Calculated properties

Within RPBE, BiPtTe(110) (P2_13) is found to have a surface energy of 0.39 J/m².

Within r2SCAN+U, spinel manganous ferrite(100) is found to have a surface energy of 1.29 J/m².

Be2Ge2AsP3(111) (C2) was studied in r2SCAN (remark: may be polar), where its surface energy equals 1.25 J/m².

Within r2SCAN+rVV10, the (10-14) surface of Ge2TeS (R3m) is found to have a surface energy of 0.30 J/m².

Ca2Mn3O8(22-1) (C2/m) was studied in r2SCAN+U, where its surface energy equals 1.28 J/m².

Mg2GeSe4(121) (I-4) was studied in r2SCAN+rVV10, where its surface energy equals 0.68 J/m².

VCoAl(010) (Cmcm) was studied in r2SCAN, where its surface energy equals 2.13 J/m².

LiTiVO4(001) (Imma) was studied in r2SCAN+U+rVV10, where its surface energy equals 1.29 J/m².

The (110) surface of UReB4 (Pbam) was studied in r2SCAN+rVV10, where its surface energy equals 3.16 J/m².

Within r2SCAN+rVV10, the (110) surface of BaSrAs3 (Pnna) is found to have a surface energy of 0.52 J/m².

The (102) surface of Tb2Pd5Ge2 (P4/mmm) was studied in r2SCAN, where its surface energy equals 1.32 J/m².

CaSnSe2(001) (I4_1/amd) was studied in r2SCAN+rVV10, where its surface energy equals 0.43 J/m².